Computed values

Sc2AlN3 (space group Cmc21), (100) surface, 16.0 Å film; PBE; electron affinity (EA) 1.83 eV